First-principles data

Crystal  Case  Functional  Remark  χ (bulk CBM, two-surface average) [eV]
free-standing ZrO2 slab (parent phase: polar orthorhombic Pca21, orientation: (100), cation layers: 6)  c-axis polarization, NH-for-O substitution on both sides of the slab (1 per side, cell area 26 Å²)  one-shot HSE06 on r2SCAN+rVV10 orbitals and geometries  not checked against measurements; sensitive to the arrangement of H; the k-mesh can miss a band edge  1.90
freestanding (-111)-oriented monoclinic HfO2 (P21/c) thin film with a thickness of 5 cation layers  both in-plane lattice parameters strained by -1.5%, bare faces  one-shot HSE06 on r2SCAN+rVV10 orbitals and geometries  not checked against measurements; the k-mesh can miss a band edge  2.38
free-standing Hf0.5Zr0.5O2 slab (parent phase: polar orthorhombic Pca21, orientation: (010), cation layers: 6)  Ps along c, interleaved Hf and Zr atomic layers, double-sided H2O adsorption, 2 per side per 27 Å² cell  HSE06 on r2SCAN+rVV10 geometries  not checked against measurements; sensitive to the arrangement of H; the k-mesh can miss a band edge  2.09